Computed values

DD-PBE0 on HSE06 geometries predicts that a substitutional tin impurity paired with a substitutional beryllium impurity in diamond (carbon) (charge +1, spin 1/2, about Cs symmetry, nucleus: C with 4 C at 1.52 to 1.56 Å, 1.52 Å from the atom with the most spin, mean of 2 alike) has an isotropic ¹³C hyperfine coupling a of -6.33 MHz, an axial ¹³C hyperfine coupling b (A∥ = a + 2b) of 2.70 MHz and a net spin on the atom (in its Voronoi cell) of 0.014 electrons.

r2SCAN on HSE06 geometries predicts that vanadium (V, which isn't a vacancy) on Si's site in 4H-SiC (P63mc) (4H polytype, charge -1, spin 1, on the quasi-cubic site of Si, about C3v symmetry, nucleus: C with 3 Si at 1.85 Å and 1 V at 2.06 Å, 2.06 Å from the atom with the most spin) (remark: in a test radical the isotropic part was over 25% off the all-electron value) has an isotropic ¹³C hyperfine coupling a of -11.5 MHz and an axial ¹³C hyperfine coupling b (A∥ = a + 2b) of 0.59 MHz.